DFT (LDA) run on tetragonal magnesium boron nitride (Mg3BN3) (P4/mmm, No. 123), biaxial ε_∥ = +2%, (001) plane (remark: doubtful: the gap is so narrow that the bands may be crossed or inverted) finished: calculated direct gap E_g,dir = 0.316 eV
HSE06+D3 run on 3R-MoSe2 (R3m), -2% uniaxial strain along [11-20] finished: calculated direct gap E_g,dir = 2.103 eV, strain energy per atom = 5.016 meV atom⁻¹, uniaxial stress σ (positive in tension) = -3.982 GPa; vs expt.: unstrained MoSe2 (P63/mmc): smallest direct gap = 1.57 eV (300 K, A exciton transition energy, exciton binding not added)
BEEF-vdW run on Ti2N2O (C2/m), on the lattice of Hf2N2O finished: calculated direct gap E_g,dir = 1.465 eV
r2SCAN0 run on SnS2 (Ibam) finished: calculated direct gap E_g,dir = 4.012 eV; vs expt.: SnS2 (CdI2 type, P-3m1): smallest direct gap = 2.88 eV (single crystal, forbidden direct transitions, optical absorption)
HSE03 run on trigonal tellurium (Te) (P3_121, No. 152), [0001], [1-100] shear strain component = +4.5% finished: calculated direct gap E_g,dir = 0.664 eV, strain energy per atom = 6.026 meV atom⁻¹, tangential stress = 1.216 GPa; vs expt.: unstrained Te (P3121): band gap = 0.33 eV (298 K)
AM05 run on monoclinic LiAg2Al3O6 (C2/m, No. 12) finished: calculated direct gap E_g,dir = 2.079 eV
CAM-B3LYP run on orthorhombic Sr2PdO4 (Cmmm, No. 65) finished: calculated direct gap E_g,dir = 5.877 eV
PBE0-1/3 run on W3Te5O (Cm) finished: calculated direct gap E_g,dir = 2.416 eV